DFT results

Compound, System, Functional, Remark, O 1s core-level binding energy shift relative to the O average in the defect-free film [eV]
underdense amorphous InGaZnO₄ of density 5.24 g/cm³, "O atom (neighbours Ga at 1.87 Å (which has 4 O), In at 2.06 Å (4 O), Zn at 2.14 Å (4 O); 2.46 Å from the defect) at an O vacancy (charge +2; the missing O was bonded to 2 Ga and 1 Zn; nearest metals Zn at 1.7 Å, Ga at 2.6 Å, Ga at 2.8 Å, Ga at 3.6 Å and Ga at 3.7 Å)", HSE06 ΔSCF on r2SCAN geometries, "not checked against measurements; a learned potential made the glass; includes a lasting rearrangement of the glass; without the cell's charged background, about 0.2 eV higher per unit of positive charge", 1.00